First-principles data

Cu3Pt2Ag4 (Fmm2)
functional: EAM (force field)
bulk modulus: 133 GPa

AuHfPt2 (P4/mmm)
functional: PBEsol
bulk modulus: 216 GPa

Al6Ge2Rh6Si (R-3)
functional: PET-MAD-S 1.6 (machine-learned potential)
bulk modulus: 164 GPa

GeInNi (F-43m)
functional: PET-OMat-S (machine-learned potential)
bulk modulus: 96 GPa

ordered PbS0.2Se0.8 (I4/m)
functional: PBEsol
bulk modulus: 55 GPa

FeNi5Pd2 (I4/mmm)
functional: r2SCAN
bulk modulus: 203 GPa

SrCaGe (P4/nmm)
functional: PBEsol
bulk modulus: 33 GPa

AgInGeO4 (I-4)
functional: SevenNet-l3i5 (machine-learned potential)
bulk modulus: 54 GPa

Co2Ni7Pd2Pt (I4mm)
functional: EAM (force field)
bulk modulus: 170 GPa

CaCuGa2Pt (I-4m2)
functional: PBEsol
bulk modulus: 85 GPa

Cs2HgClBr3 (Immm)
functional: PBEsol
bulk modulus: 16 GPa

Ni3Pt5Si4 (I-42m)
functional: PET-OMat-S (machine-learned potential)
bulk modulus: 185 GPa